Computed values

At the PBE level, the (110) surface of B4 Ru1 Zn1 (space group Pmm2) (9.8 Å thick film) shows a mean distance to the nearest neighbour of 1.827 Å, a distance between the film's outermost nuclei of 8.100 Å and a shortest distance between two atoms of 1.622 Å. At the PBEsol level, the (11-20) surface of LaYO3 (space group P3m1) (7.6 Å film) shows a mean distance to the nearest neighbour of 2.208 Å, a distance between the film's outermost nuclei of 5.930 Å and a shortest distance between two atoms of 2.134 Å. According to PBEsol, the (110) surface of zinc blende GaSb (space group F4̄3m) (4.3 Å thick film) has a mean distance to the nearest neighbour of 2.605 Å, a distance between the film's outermost nuclei of 2.748 Å and a shortest distance between two atoms of 2.605 Å. At the LDA level, the (100) surface of ordered PbS₀.₈Se₀.₂ (space group I4/mmm) (6.3 Å thick film) shows a mean distance to the nearest neighbour of 2.769 Å, a distance between the film's outermost nuclei of 4.184 Å and a shortest distance between two atoms of 2.655 Å.